At the r²SCAN level, tetragonal ZrNb₂Si₂ (space group P4/mbm) shows an interband ε2 (0.5 eV) of 49, an interband ε2 (0.75 eV) of 46, an interband ε2 (1 eV) of 39, an interband ε2 (1.25 eV) of 37, an interband ε2 (1.5 eV) of 28 and an interband ε2 (2 eV) of 22. At the r²SCAN level, orthorhombic Mg₂RhB₆ (space group Pbam) shows an interband ε2 (0.5 eV) of 2.9, an interband ε2 (0.75 eV) of 5.5, an interband ε2 (1 eV) of 6.6, an interband ε2 (1.25 eV) of 8.1, an interband ε2 (1.5 eV) of 11 and an interband ε2 (2 eV) of 15. At the r²SCAN level, cubic HfNiRhIn (space group F4̄3m) shows an interband ε2 (3 eV) of 12 and an interband ε2 (5 eV) of 11. According to r²SCAN, trigonal Ba₃InSn₈ (space group P3m1) has an interband ε2 (0.5 eV) of 123, an interband ε2 (0.75 eV) of 87, an interband ε2 (1 eV) of 62, an interband ε2 (1.25 eV) of 52, an interband ε2 (1.5 eV) of 38 and an interband ε2 (2 eV) of 24. At the r2SCAN+rVV10 level, NiPd3Se8 (space group C2/m) shows an interband ε2 (0.5 eV) of 54, an interband ε2 (0.75 eV) of 51, an interband ε2 (1 eV) of 44, an interband ε2 (1.25 eV) of 38, an interband ε2 (1.5 eV) of 33 and an interband ε2 (2 eV) of 28. At the r2SCAN+rVV10 level, rhombohedral CaLa₄Y₃Se₈ (space group R3̄m) shows an interband ε2 (3 eV) of 1.2 and an interband ε2 (5 eV) of 6.5. According to r²SCAN, tetragonal Hf₂Ni₂Rh₄B (space group I4/mmm) has an interband ε2 (3 eV) of 20 and an interband ε2 (5 eV) of 11. According to r²SCAN, tetragonal MgNb₂Rh₃ (space group P4/mmm) has an interband ε2 (3 eV) of 18 and an interband ε2 (5 eV) of 13.